Sb substituting for S (site 2 of 3) in HfSn2S3Se3 in P3m1 (1 in 12) was studied in r²SCAN+D3(BJ) (remark: doubtful: the moment doesn't fit the electron count, so bands are partly filled on this k-mesh), where its cell spin magnetic moment equals 0.782 μ_B and its maximum site-projected spin moment equals 0.161 μ_B.

Within PBEsol+SOC, a Te_Br center (4-fold site) in Cs₂Li₃Br₅ in C2/m (1 out of 15) is found to have a cell spin magnetic moment of 0.940 μ_B, a maximum site-projected spin moment of 0.342 μ_B and a maximum absolute local orbital moment of 0.137 μ_B.

A P_O center (site 3 of 3) in NaCr₃O₈ in C2/m (1 out of 24) was studied in mTASK, where its cell spin magnetic moment equals 10 μ_B and its maximum site-projected spin moment equals 3.059 μ_B.

A V_Cd⁰ center (site 3 of 3) in Cd₃Se₂Te in Fdd2 (periodic cell with 24 atoms) was studied in DFT (PBEsol) (remark: doubtful), where its cell spin magnetic moment equals 0.321 μ_B and its maximum site-projected spin moment equals 0.077 μ_B.

Within DFT (r2SCAN), a V_Ni⁰ center in 2H-AgNiO₂ in P6₃/mmc (periodic cell with 32 atoms) is found to have a cell spin magnetic moment of 4.018 μ_B.

An Er_Sr center in infinite-layer SrCuO₂ (1 out of 8) was studied in HSEsol, where its cell spin magnetic moment equals 6 μ_B and its maximum site-projected spin moment equals 2.966 μ_B.

A V_Cs⁰ center in CsCdCl₂Br in P4/mmm (periodic cell with 40 atoms) was studied in hybrid DFT (HSE06) (remark: doubtful), where its cell spin magnetic moment equals 1 μ_B.

Within GAM, a S_N center (6-fold site) in Sr₂BN₂F in Pnma (1 out of 16) is found to have a cell spin magnetic moment of 0.999 μ_B and a maximum site-projected spin moment of 0.225 μ_B.

A Pt_B center in low-pressure Mg₃BN₃ (1 out of 6) was studied in DFT (r2SCAN), where its cell spin magnetic moment equals 1 μ_B and its maximum site-projected spin moment equals 0.400 μ_B.

Within WC, a Bi_Mg center in Rb₃MgH₅ in I4/mcm (1 out of 4) is found to have a cell spin magnetic moment of 1 μ_B and a maximum site-projected spin moment of 0.180 μ_B.

Sb substituting for Cd in Ag2CdSiS4 in Pmn21 (1 in 4) was studied in DFT (r2SCAN), where its cell spin magnetic moment equals 1 μ_B and its maximum site-projected spin moment equals 0.303 μ_B.

Within DFT (PBEsol), a Ge_W center in scheelite-type BaWO₄ (1 out of 4) is found to have a cell spin magnetic moment of 2 μ_B and a maximum site-projected spin moment of 0.402 μ_B.

Within DFT (PBEsol), a Cl_Se center (site 2 of 2) in Cu₂CdSnSSe₃ in Cm (1 out of 12) (remark: doubtful: the moment doesn't fit the electron count, so bands are partly filled on this k-mesh) is found to have a cell spin magnetic moment of 0.879 μ_B and a maximum site-projected spin moment of 0.103 μ_B.

A V_O⁰ center (3-fold site) in Na₂Li₂IrO₄ in C2/m (periodic cell with 27 atoms) was studied in r²SCAN+rVV10, where its cell spin magnetic moment equals 3 μ_B and its maximum site-projected spin moment equals 0.561 μ_B.

A Na_Y⁰ center (site 2 of 2) in NaYO₂ in C2/c (periodic cell with 32 atoms) was studied in DFT (PBEsol), where its cell spin magnetic moment equals 2 μ_B and its maximum site-projected spin moment equals 0.270 μ_B.

N substituting for O in a sheet of NiO2 (1 in 24) was studied in DFT (PBEsol), where its cell spin magnetic moment equals 1 μ_B and its maximum site-projected spin moment equals 0.385 μ_B.

A Zn_Ga center in Ga₂Se₂Te in I4₁md (1 out of 16) was studied in DFT (PBEsol) (remark: doubtful), where its cell spin magnetic moment equals 0.496 μ_B and its maximum site-projected spin moment equals 0.097 μ_B.

A Ga_Ge center in ZnCr₂GeO₆ in R3 (1 out of 4) was studied in DFT (r2SCAN), where its cell spin magnetic moment equals 23 μ_B and its maximum site-projected spin moment equals 2.552 μ_B.

Within DFT (r2SCAN), a Hf_Cd center in zinc-blende CdS (1 out of 16) (remark: doubtful: the moment doesn't fit the electron count, so bands are partly filled on this k-mesh) is found to have a cell spin magnetic moment of 1.037 μ_B and a maximum site-projected spin moment of 0.404 μ_B.

A Te_Ta center in M-YTaO₄ (1 out of 4) was studied in DFT (r2SCAN), where its cell spin magnetic moment equals 1 μ_B and its maximum site-projected spin moment equals 0.186 μ_B.

A V_O⁰ center (site 2 of 2) in La₂NiGaO₆ in C2/m (periodic cell with 40 atoms) was studied in hybrid DFT (HSE06) (remark: doubtful), where its cell spin magnetic moment equals 4 μ_B.

N substituting for O (site 2 of 3) in UCd2O5 in C2/c (1 in 20) was studied in DFT (PBEsol), where its cell spin magnetic moment equals 1 μ_B and its maximum site-projected spin moment equals 0.545 μ_B.

Within DFT (r2SCAN), a Mn_Mg center in Mg₂SiO₄ in Fd-3m (1 out of 16) is found to have a cell spin magnetic moment of 5 μ_B and a maximum site-projected spin moment of 4.318 μ_B.

A substitutional vanadium impurity at the Ti site in half-Heusler TiPtGe (1 out of 8) was studied in LAK, where its cell spin magnetic moment equals 1 μ_B and its maximum site-projected spin moment equals 1.517 μ_B.

A Hᵢ⁰ center in CuCrO₂ in C2/m (periodic cell with 32 atoms) was studied in DFT (PBEsol), where its cell spin magnetic moment equals 1 μ_B and its maximum site-projected spin moment equals 2.683 μ_B.

A Na_Nb center in fergusonite LuNbO₄ (1 out of 4) was studied in r²SCAN+rVV10, where its cell spin magnetic moment equals 4 μ_B and its maximum site-projected spin moment equals 0.789 μ_B.

Within PBEsol+SOC, a Co_Sn center in ordered chalcopyrite ZnSnP₂ (1 out of 8) is found to have a cell spin magnetic moment of 0.997 μ_B, a maximum site-projected spin moment of 0.754 μ_B and a maximum absolute local orbital moment of 0.029 μ_B.

Zn substituting for Si in thortveitite (Sc2Si2O7) in C2/m (1 in 8) was studied in BEEF-vdW, where its cell spin magnetic moment equals 2 μ_B and its maximum site-projected spin moment equals 0.605 μ_B.

Within DFT (LDA), a V_Ga⁰ center (site 2 of 3) in InGa₃Al₃P₇ in R3m (periodic cell with 42 atoms) (remark: doubtful) is found to have a cell spin magnetic moment of 0.985 μ_B.

A C_O center (next to 2 Sc and 1 Ta) in wolframite-type ScTaO₄ (1 out of 16) was studied in SOGGA, where its cell spin magnetic moment equals 1.999 μ_B and its maximum site-projected spin moment equals 0.689 μ_B.

A Cuᵢ⁰ center in La₂BiFeO₆ in R3 (periodic cell with 30 atoms) was studied in DFT (r2SCAN), where its cell spin magnetic moment equals 14 μ_B and its maximum site-projected spin moment equals 4.039 μ_B.

Within DFT (r2SCAN), Au substituting for In in corundum-type In2O3 in R-3c (3.57% Au) is found to have a cell spin magnetic moment of 2 μ_B and a maximum site-projected spin moment of 0.886 μ_B.